Calculated properties

GaAlO3 [R-3] by HSE06 with spin-orbit coupling => ΔEg (smallest vertical gap minus band gap, HSE06 with SOC) 0.13 eV, SOC-induced band gap narrowing (HSE06) 0.00 eV
InAl₃Sb₄ [Pmm2] by HSE06 with spin-orbit coupling => ΔEg (smallest vertical gap minus band gap, HSE06 with SOC) 0.05 eV, SOC-induced band gap narrowing (HSE06) 0.11 eV
CuHg2Be2InTe6 [C2] by HSE06 with spin-orbit coupling => ΔEg (smallest vertical gap minus band gap, HSE06 with SOC) 0.00 eV, SOC-induced band gap narrowing (HSE06) 0.27 eV
PbSiC₂ [I4̄2d] by HSE06 with spin-orbit coupling => ΔEg (smallest vertical gap minus band gap, HSE06 with SOC) 0.00 eV, SOC-induced band gap narrowing (HSE06) -0.01 eV